Calculated properties

[r2SCAN+rVV10] zb-ZnS(110) with one H2S per outermost Zn, 1/3 dissociated into SH + H, Si atom (in Cl5Si2; bonded to 3 Cl and Si) of the adsorbed product of the step S-H* + Si2Cl6 → S-Si(SiCl3)Cl2* + HCl (SiCl3 = trichlorosilyl), coverage 0.82 per nm² (remark: the surface is metastable, as it has a lower form; the product may have lower forms): shortest bond length Si-Cl = 2.03 Å, longest bond length Si-Cl = 2.05 Å, bond length Si-Si = 2.33 Å, height above the adsorbate-free surface's top heavy atom = 3.1 Å
[r2SCAN+rVV10] bare cubic TaN(100), distorted, Si atom (bonded to 3 Cl, and to N of the surface) of intact adsorbed Si2Cl6, coverage 0.65 per nm² (remark: the thin slab distorts; the surface is metastable, as it has a lower form; partly dissociated, with a bond stretched by over 18%): shortest bond length Si-Cl = 2.50 Å, longest bond length Si-Cl = 2.52 Å, bond length Si-N (to the surface) = 1.78 Å, height above the adsorbate-free surface's top heavy atom = 2.1 Å
[r2SCAN+rVV10] clean Ge(100)-p(2×2) surface with asymmetric dimers, Si atom (bonded to 3 Cl and Si, and to Ge of the surface) of intact adsorbed Si2Cl6, coverage 0.78 per nm² (remark: at best metastable, as a reacted form is lower): shortest bond length Si-Cl = 2.10 Å, longest bond length Si-Cl = 2.23 Å, bond length Si-Si = 2.42 Å, bond length Si-Ge (to the surface) = 2.42 Å, height above the adsorbate-free surface's top heavy atom = 1.8 Å
[r2SCAN+rVV10] uncovered (0001) face of cobalt, Si atom (in Cl3Si; bonded to 3 Cl, and to 3 Co of the surface) of the adsorbed product of the step SiCl4 → SiCl3* + Cl*, coverage 1.19 per nm² (remark: the product may have lower forms): shortest bond length Si-Cl = 2.06 Å, longest bond length Si-Cl = 2.16 Å, shortest bond length Si-Co (to the surface) = 2.18 Å, longest bond length Si-Co (to the surface) = 2.71 Å, height above the adsorbate-free surface's top heavy atom = 2.0 Å